crystal, symmetry, method, result
Y4RhTeSe2, P2/m, r²SCAN+rVV10, mean net atomic charge of Y from Bader analysis 1.71 e; mean net atomic charge of Rh from Bader analysis -2.31 e; mean net atomic charge of Te from Bader analysis -1.47 e; mean net atomic charge of Se from Bader analysis -1.53 e
Ba2CePoO6, R-3, r2SCAN, mean net atomic charge of Ba from Bader analysis 1.59 e; mean net atomic charge of Ce from Bader analysis 2.31 e; mean net atomic charge of Po from Bader analysis 2.37 e; mean net atomic charge of O from Bader analysis -1.31 e
Rb2Ag2SrI6, C2/m, r²SCAN+rVV10, mean net atomic charge of Rb from Bader analysis 0.85 e; mean net atomic charge of Ag from Bader analysis 0.33 e; mean net atomic charge of Sr from Bader analysis 1.54 e; mean net atomic charge of I from Bader analysis -0.65 e
Ir3Te4Se2, C2/m, r2SCAN, mean net atomic charge of Ir from Bader analysis -0.19 e; mean net atomic charge of Te from Bader analysis 0.21 e; mean net atomic charge of Se from Bader analysis -0.14 e
C10H16N6O6, P21/c, r²SCAN+rVV10, mean net atomic charge of C from Bader analysis 0.46 e; mean net atomic charge of H from Bader analysis 0.16 e; mean net atomic charge of O from Bader analysis -0.58 e; mean net atomic charge of N from Bader analysis -0.61 e
RbRuH2Cl8, P-1, r²SCAN+rVV10, mean net atomic charge of Rb from Bader analysis 0.89 e; mean net atomic charge of Ru from Bader analysis 1.58 e; mean net atomic charge of H from Bader analysis 0.38 e; mean net atomic charge of Cl from Bader analysis -0.40 e
Nb2NiAu, P4/mmm, r2SCAN, mean net atomic charge of Nb from Bader analysis 0.87 e; mean net atomic charge of Ni from Bader analysis -0.42 e; mean net atomic charge of Au from Bader analysis -1.32 e
Ba2PbSi2O6(SO4), Pnma, r2SCAN, mean net atomic charge of Ba from Bader analysis 1.70 e; mean net atomic charge of Pb from Bader analysis 1.38 e; mean net atomic charge of Si from Bader analysis 3.33 e; mean net atomic charge of S from Bader analysis 4.06 e; mean net atomic charge of O from Bader analysis -1.55 e
Mn3Cr3Sn2O16, Cm, r²SCAN+U, mean net atomic charge of Mn from Bader analysis 2.00 e; mean net atomic charge of Cr from Bader analysis 2.07 e; mean net atomic charge of Sn from Bader analysis 2.60 e; mean net atomic charge of O from Bader analysis -1.09 e
C9H10NO9Tb, P-1, r²SCAN+rVV10, mean net atomic charge of N from Bader analysis -1.33 e; mean net atomic charge of H from Bader analysis 0.35 e; mean net atomic charge of Tb from Bader analysis 2.32 e; mean net atomic charge of C from Bader analysis 0.78 e; mean net atomic charge of O from Bader analysis -1.27 e
eldfellite-type NaV(SO4)2, -, r²SCAN+U, mean net atomic charge of Na from Bader analysis 0.92 e; mean net atomic charge of V from Bader analysis 2.08 e; mean net atomic charge of S from Bader analysis 4.10 e; mean net atomic charge of O from Bader analysis -1.40 e
Ta4NiRh, I422, r2SCAN, mean net atomic charge of Ta from Bader analysis 0.70 e; mean net atomic charge of Ni from Bader analysis -1.16 e; mean net atomic charge of Rh from Bader analysis -1.66 e
Y2FeZnC, P4/mmm, r2SCAN, mean net atomic charge of Y from Bader analysis 1.64 e; mean net atomic charge of Fe from Bader analysis -0.11 e; mean net atomic charge of Zn from Bader analysis -1.31 e; mean net atomic charge of C from Bader analysis -1.86 e
YRh2Ga2, P4/nmm, r2SCAN, mean net atomic charge of Y from Bader analysis 1.83 e; mean net atomic charge of Rh from Bader analysis -1.12 e; mean net atomic charge of Ga from Bader analysis 0.21 e
Sr4RhPt, C2/c, r2SCAN, mean net atomic charge of Sr from Bader analysis 1.09 e; mean net atomic charge of Rh from Bader analysis -2.02 e; mean net atomic charge of Pt from Bader analysis -2.35 e
BaGeSe2, C2/c, r²SCAN+rVV10, mean net atomic charge of Ba from Bader analysis 1.45 e; mean net atomic charge of Ge from Bader analysis 0.67 e; mean net atomic charge of Se from Bader analysis -1.06 e
Sr3MnHf2O9, P-3m1, r²SCAN+U, mean net atomic charge of Sr from Bader analysis 1.63 e; mean net atomic charge of Mn from Bader analysis 2.05 e; mean net atomic charge of Hf from Bader analysis 2.66 e; mean net atomic charge of O from Bader analysis -1.36 e
galenobismutite (PbBi2S4), -, r²SCAN+rVV10, mean net atomic charge of Pb from Bader analysis 1.11 e; mean net atomic charge of Bi from Bader analysis 1.37 e; mean net atomic charge of S from Bader analysis -0.96 e
Y2RhZn6, P-3m1, r2SCAN, mean net atomic charge of Y from Bader analysis 1.64 e; mean net atomic charge of Rh from Bader analysis -1.21 e; mean net atomic charge of Zn from Bader analysis -0.35 e
Ag2Au6Sb, C2/m, r2SCAN, mean net atomic charge of Ag from Bader analysis 0.27 e; mean net atomic charge of Au from Bader analysis -0.18 e; mean net atomic charge of Sb from Bader analysis 0.53 e
KBi2CuS4, Cmc21, r2SCAN, mean net atomic charge of K from Bader analysis 0.84 e; mean net atomic charge of Bi from Bader analysis 1.36 e; mean net atomic charge of Cu from Bader analysis 0.47 e; mean net atomic charge of S from Bader analysis -1.01 e
Ba3Sc2Ge4O14, C2, r2SCAN, mean net atomic charge of Ba from Bader analysis 1.64 e; mean net atomic charge of Sc from Bader analysis 2.10 e; mean net atomic charge of Ge from Bader analysis 2.44 e; mean net atomic charge of O from Bader analysis -1.35 e
Tl2BaTe2, R-3m, r²SCAN+rVV10, mean net atomic charge of Tl from Bader analysis 0.37 e; mean net atomic charge of Ba from Bader analysis 1.38 e; mean net atomic charge of Te from Bader analysis -1.07 e
Ra2CuScO4, P4/mmm, r2SCAN, mean net atomic charge of Ra from Bader analysis 1.54 e; mean net atomic charge of Cu from Bader analysis 0.40 e; mean net atomic charge of Sc from Bader analysis 2.07 e; mean net atomic charge of O from Bader analysis -1.39 e
C19H15NO2S, P-1, r²SCAN+rVV10, mean net atomic charge of C from Bader analysis 0.01 e; mean net atomic charge of H from Bader analysis 0.06 e; mean net atomic charge of O from Bader analysis -1.38 e; mean net atomic charge of N from Bader analysis -1.46 e; mean net atomic charge of S from Bader analysis 3.15 e
FeNiPt3, C2/c, r2SCAN, mean net atomic charge of Fe from Bader analysis 0.94 e; mean net atomic charge of Ni from Bader analysis 0.38 e; mean net atomic charge of Pt from Bader analysis -0.44 e
In4GaBi, Immm, r2SCAN, mean net atomic charge of In from Bader analysis 0.13 e; mean net atomic charge of Ga from Bader analysis -0.18 e; mean net atomic charge of Bi from Bader analysis -0.34 e
Hf2Ni12P7, P-6, r2SCAN, mean net atomic charge of Hf from Bader analysis 1.79 e; mean net atomic charge of Ni from Bader analysis 0.10 e; mean net atomic charge of P from Bader analysis -0.68 e
FeCu5Al2, P4/mmm, r2SCAN, mean net atomic charge of Fe from Bader analysis -0.15 e; mean net atomic charge of Cu from Bader analysis -0.60 e; mean net atomic charge of Al from Bader analysis 1.58 e
Fe2AuAl, I4/mmm, r2SCAN, mean net atomic charge of Fe from Bader analysis 0.17 e; mean net atomic charge of Au from Bader analysis -1.94 e; mean net atomic charge of Al from Bader analysis 1.61 e
LaGaOS2, Pca21, r2SCAN, mean net atomic charge of La from Bader analysis 2.10 e; mean net atomic charge of Ga from Bader analysis 1.31 e; mean net atomic charge of O from Bader analysis -1.34 e; mean net atomic charge of S from Bader analysis -1.03 e
Ca4AuIn, C2/c, r2SCAN, mean net atomic charge of Ca from Bader analysis 1.25 e; mean net atomic charge of Au from Bader analysis -2.22 e; mean net atomic charge of In from Bader analysis -2.78 e